Computed values

PdLaSi3 (I4mm), species: O2
functional: r2SCAN
−ΔE_rxn for O2 uptake: 9.73 eV per molecule
O2 uptake by weight in the first reaction step: 4.0 %

BiPdAcSb (P4/nmm), species: O2
functional: r2SCAN
−ΔE_rxn for O2 uptake: 9.05 eV per molecule
O2 uptake by weight in the first reaction step: 1.2 %